Simulation summary

With DLPNO-CCSD(T)/CBS//B3LYP-D4 plus ωB97M-V/SMD solvation, we obtain for the aqueous cleavage of the Si-Si bond of SiH2-SiH2 in the ring SiH2(SiH2)4 (a cluster model of amorphous silicon) by HF (3 further explicit waters, etchant at 1 mol/L, direct path with no adduct) (remark: this method missed its lab check) an activation free energy at 25 °C (largest rise from the reactants or any earlier minimum) of 120.0 kJ/mol and a lg(k/s⁻¹) per bond from Eyring theory at 25 °C and c(etchant) = 1 mol/L of -8.2. Calculations on Si–Si bond rupture in aqueous medium with HF2⁻ as the etching species (silicon represented by the cluster Si(SiH3)(OH)2–SiH3) (no further explicit waters, etchant at 1 mol/L, associative path) with ωB97M-V/SMD//B3LYP-D4 (remark: this method missed its lab check; with so few waters the barrier may be far off) yield an activation free energy at 25 °C (largest rise from the reactants or any earlier minimum) of 33.4 kJ/mol, a lg(k/s⁻¹) per bond from Eyring theory at 25 °C and c(etchant) = 1 mol/L of 6.9 and a log10 of the dilute-limit bimolecular TST rate constant per bond in M⁻¹ s⁻¹ at 25 °C of 7.7. Calculations on the aqueous PAA + HF oxidation of the Si–Ge bond of SiH2(OH)–GeH3, a SiGe cluster model (3 further explicit waters, etchant at 1 mol/L, its parts already together, multistep oxidation) with LC-ωPBE-D3(BJ)/SMD//B3LYP-D4 (remark: this method missed its lab check; ωB97M-V's barriers for Ge and SiGe are far above those from measured etch rates) yield an activation free energy at 25 °C (largest rise from the reactants or any earlier minimum) of 97.5 kJ/mol and a log10 of the Eyring rate constant per bond (s⁻¹) at 25 °C and 1 M preassociated etchant of -4.3. Calculations on the aqueous cleavage of the Si-N bond of Si(NHSiH3)2F-NHSiH3 (a cluster model of silicon nitride) by acetic acid (3 further explicit waters, etchant at 1 mol/L, associative path) with ωB97M-V/C-PCM//B3LYP-D4 (remark: this method missed its lab check; ωB97M-V's Si-N barriers are far below those from measured etch rates) yield an activation free energy at 25 °C (largest rise from the reactants or any earlier minimum) of 61.9 kJ/mol and a lg(k/s⁻¹) per bond from Eyring theory at 25 °C and c(etchant) = 1 mol/L of 2.0. With DLPNO-CCSD(T)/CBS//B3LYP-D4 plus ωB97M-V/SMD solvation, we obtain for the aqueous oxidation of the Si-H bond of SiH(SiH3)F-H (a cluster model of silicon) by HO2⁻ (3 further explicit waters, etchant at 1 mol/L, multistep oxidation) (remark: this method missed its lab check) an activation free energy at 25 °C (largest rise from the reactants or any earlier minimum) of 49.3 kJ/mol and a lg(k/s⁻¹) per bond from Eyring theory at 25 °C and c(etchant) = 1 mol/L of 4.2. With r2SCAN-D4/SMD//B3LYP-D4, we obtain for W–O bond cleavage in WO2(OH)-OWO2OH (a cluster model of WO3) by HBr in aqueous solution (3 further explicit waters, etchant at 1 mol/L, its parts already together, an alternative to the lowest path found, a path on which the metal first binds the new group) (remark: this method missed its lab check; the metal has fewer neighbors than in many solids, so may react far more easily than its film; the metal may hold too few waters; ωB97M-V's barriers on metals are below measured ones; forms with a further bridge, which can be much lower, were left out) an activation free energy at 25 °C (largest rise from the reactants or any earlier minimum) of 56.3 kJ/mol. Calculations on the aqueous cleavage of the Ge-Ge bond of Ge(OH)2-Ge on an edge of a ten-atom cage cut from germanium and capped with H, as on a (100) face (a cluster model of germanium) by water (3 further explicit waters, in pure water, an alternative to the lowest path found, direct path with no adduct) with r2SCAN-D4/SMD//B3LYP-D4 (remark: this method missed its lab check; ωB97M-V's barriers for Ge and SiGe are far above those from measured etch rates) yield an activation free energy at 25 °C (largest rise from the reactants or any earlier minimum) of 115.2 kJ/mol. Calculations on the Si-N cleavage reaction in the SiN_x wet etch by aqueous H3PO4 (model cluster SiF3-NHSiH3) (2 further explicit waters, etchant at 1 mol/L, associative path) with ωB97M-V/C-PCM//B3LYP-D4 (remark: this method missed its lab check; rough, as its top isn't a saddle; ωB97M-V's Si-N barriers are far below those from measured etch rates) yield a Δ‡G at 25 °C (greatest increase from the reactants or any preceding local minimum, counting those off the path) of 51.5 kJ/mol and a lg(k/s⁻¹) per bond from Eyring theory at 25 °C and c(etchant) = 1 mol/L of 3.8. Calculations on the aqueous cleavage of the Ge-Ge bond of GeH2(GeH3)-GeH3 (a cluster model of germanium) by water (2 further explicit waters, in pure water, direct path with no adduct) with r2SCAN-D4/SMD//B3LYP-D4 (remark: this method missed its lab check; ωB97M-V's barriers for Ge and SiGe are far above those from measured etch rates) yield an activation free energy at 25 °C (largest rise from the reactants or any earlier minimum) of 168.1 kJ/mol and a per-bond log10 TST rate (rate in s⁻¹) in water alone at T = 25 °C of -16.7. With ωB97M-V/C-PCM//B3LYP-D4, we obtain for the cleavage of the Zr–O bond by aqueous HF2⁻ in the Zr(OH)3-OZr(OH)3 cluster model of ZrO2 (3 further explicit waters, etchant at 1 mol/L, a path on which the metal first binds the new group) (remark: this method missed its lab check; the metal has fewer neighbors than in many solids, so may react far more easily than its film; the metal may hold too few waters; ωB97M-V's barriers on metals are below measured ones; forms with a further bridge, which can be much lower, were left out) an activation free energy at 25 °C (largest rise from the reactants or any earlier minimum) of 44.7 kJ/mol and a lg(k/s⁻¹) per bond from Eyring theory at 25 °C and c(etchant) = 1 mol/L of 5.0. Calculations on the SiF-Si bond at a vertex of a ten-atom silicon cage with H caps, as on Si(111), under oxidation by HO2⁻ in water (3 further explicit waters, etchant at 1 mol/L, multistep oxidation) with LC-ωPBE-D3(BJ)/SMD//B3LYP-D4 (remark: this method missed its lab check) yield a Δ‡G at 25 °C (greatest increase from the reactants or any preceding local minimum, counting those off the path) of 67.3 kJ/mol and a lg(k/s⁻¹) per bond from Eyring theory at 25 °C and c(etchant) = 1 mol/L of 1.0. With ωB97M-V/C-PCM//B3LYP-D4, we obtain for water attack on the SiN_x model cluster Si(NH2)3-NH2 in the aqueous phase with rupture of the Si–N bond (2 further explicit waters, in pure water, an alternative to the lowest path found, associative path) (remark: this method missed its lab check; ωB97M-V's Si-N barriers are far below those from measured etch rates) an activation free energy at 25 °C (largest rise from the reactants or any earlier minimum) of 82.5 kJ/mol. Calculations on the aqueous cleavage of the Si-O bond of Si(OH)3-OH by water (helped by H2PO4⁻) (3 further explicit waters, etchant at 1 mol/L, associative path) with PBE0-D3(BJ)/SMD//B3LYP-D4 (remark: this method missed its lab check) yield an activation free energy at 25 °C (largest rise from the reactants or any earlier minimum) of 62.7 kJ/mol and a lg(k/s⁻¹) per bond from Eyring theory at 25 °C and c(etchant) = 1 mol/L of 1.8. Calculations on the cleavage, in aqueous solution, of the Si-O bond of the cluster Si(CH3)2(OH)-OSiH3 modelling a low-k organosilicate, by HO2⁻ with an unbroken O-O bond (3 further explicit waters, etchant at 1 mol/L, associative path) with PBE0-D3(BJ)/SMD//B3LYP-D4 (remark: this method missed its lab check) yield an activation free energy at 25 °C (largest rise from the reactants or any earlier minimum) of 66.8 kJ/mol and a lg(k/s⁻¹) per bond from Eyring theory at 25 °C and c(etchant) = 1 mol/L of 1.1. Calculations on the aqueous cleavage of the Si-O bond of Si(C6H5)(OH)2-OSiH3 (a cluster model of a low-k film or a silane's monolayer) by water (3 further explicit waters, in pure water, associative path) with PBE0-D3(BJ)/SMD//B3LYP-D4 (remark: this method missed its lab check) yield an activation free energy at 25 °C (largest rise from the reactants or any earlier minimum) of 83.2 kJ/mol and a per-bond log10 TST rate (rate in s⁻¹) in water alone at T = 25 °C of -1.8. With ωB97M-V/C-PCM//B3LYP-D4, we obtain for the cleavage of the Si–Br bond by water, assisted by HF, in the SiH(SiH3)2–Br cluster model of halogen-etched silicon in aqueous solution (3 further explicit waters, etchant at 1 mol/L, associative path) (remark: this method missed its lab check; counts from a minimum that may not be reached; rough, as its top isn't a saddle) a Δ‡G at 25 °C (greatest increase from the reactants or any preceding local minimum, counting those off the path) of 32.5 kJ/mol. With LC-ωPBE-D3(BJ)/SMD//B3LYP-D4, we obtain for the aqueous cleavage of the Si-O bond of Si(OSiH3)(OH)2-OH (a cluster model of SiO2) by water (3 further explicit waters, in pure water, an alternative to the lowest path found, associative path) (remark: this method missed its lab check) an activation free energy at 25 °C (largest rise from the reactants or any earlier minimum) of 83.9 kJ/mol. Calculations on the acidic hydrolysis of the Si-Si bond of SiH2F-SiH3 (Si cluster model) by H3O⁺(aq) (3 further explicit waters, etchant at 1 mol/L, an alternative to the lowest path found, direct path with no adduct) with ωB97M-V/SMD//B3LYP-D4 (remark: this method missed its lab check; probably too high, as the hydronium must stay beside the bond) yield an activation free energy at 25 °C (largest rise from the reactants or any earlier minimum) of 156.8 kJ/mol. Calculations on In–As oxidation by H2O2(aq) in InAs modeled as the InCl2(H2O)-AsH2 cluster (3 further explicit waters, etchant at 1 mol/L, an alternative to the lowest path found, one-step oxidation) with PBE0-D3(BJ)/SMD//B3LYP-D4 (remark: this method missed its lab check; a closed shell was kept, though an open one is lower; the metal has fewer neighbors than in many solids, so may react far more easily than its film; the metal may hold too few waters; ωB97M-V's barriers on metals are below measured ones) yield an activation free energy at 25 °C (largest rise from the reactants or any earlier minimum) of 108.8 kJ/mol. With ωB97M-V/SMD//B3LYP-D4, we obtain for the aqueous cleavage of the Si-O bond of Si(OH)3-OPO(OH)2 (a cluster model of phosphosilicate glass) by two HF (3 further explicit waters, etchant at 1 mol/L, its parts already together, associative path) (remark: this method missed its lab check) an activation free energy at 25 °C (largest rise from the reactants or any earlier minimum) of 28.7 kJ/mol and a log10 of the Eyring rate constant per bond (s⁻¹) at 25 °C and 1 M preassociated etchant of 7.8. With ωB97M-V/C-PCM//B3LYP-D4, we obtain for the wet-etch step in which aqueous F⁻ breaks the Si-N bond of the SiCN cluster model SiF3-NHCH3 (3 further explicit waters, etchant at 1 mol/L, associative path) (remark: this method missed its lab check; ωB97M-V's Si-N barriers are far below those from measured etch rates) an activation free energy at 25 °C (largest rise from the reactants or any earlier minimum) of 40.2 kJ/mol and a lg(k/s⁻¹) per bond from Eyring theory at 25 °C and c(etchant) = 1 mol/L of 5.7. Calculations on the Si(OH)-Si + NH2O⁻ reaction in water (Si–Si cleavage, (111)-like corner of the H-capped Si10 cage) (3 further explicit waters, etchant at 1 mol/L, associative path) with LC-ωPBE-D3(BJ)/SMD//B3LYP-D4 (remark: this method missed its lab check) yield an activation free energy at 25 °C (largest rise from the reactants or any earlier minimum) of 60.8 kJ/mol and a lg(k/s⁻¹) per bond from Eyring theory at 25 °C and c(etchant) = 1 mol/L of 2.1. Calculations on the aqueous cleavage of the Si-H bond of Si(SiH3)(OH)2-H (a cluster model of silicon) by HF2⁻ with NH4⁺ (3 further explicit waters, etchant at 1 mol/L, its parts already together, associative path) with ωB97M-V/C-PCM//B3LYP-D4 (remark: this method missed its lab check) yield an activation free energy at 25 °C (largest rise from the reactants or any earlier minimum) of 66.9 kJ/mol and a log10 of the Eyring rate constant per bond (s⁻¹) at 25 °C and 1 M preassociated etchant of 1.1. Calculations on the Ti-N bond-breaking reaction in wet etching of an oxidized titanium nitride surface (modeled as the cluster TiF3-NH2) by aqueous OH⁻ (3 further explicit waters, etchant at 1 mol/L, hydrolysis) with PBE0-D3(BJ)/SMD//B3LYP-D4 (remark: this method missed its lab check; the metal has fewer neighbors than in many solids, so may react far more easily than its film; the metal may hold too few waters; ωB97M-V's barriers on metals are below measured ones) yield an activation free energy at 25 °C (largest rise from the reactants or any earlier minimum) of 33.5 kJ/mol and a lg(k/s⁻¹) per bond from Eyring theory at 25 °C and c(etchant) = 1 mol/L of 6.9.